Computed values

Calculations on a Ru atom (in HO4Ru; bonded to 4 O) of reacted RuO4 (turned into HO4Ru (with H from the slab, on Ru)) on ruthenium (0001) bearing a complete H adlayer in the fcc positions (adsorption density 0.99 nm⁻²) with RPBE ΔSCF on r2SCAN+rVV10 geometries (remark: its lab check passed, but had no case like this; other products may be lower; less sure for a transition metal in a compound) yield a Ru 3d5/2 BE (vs. EF, one-point calibration to experiment) of 282.52 eV and a ruthenium 3d5/2 core-electron binding energy shift (ΔCEBE) from the same level in the substrate of 2.53 eV.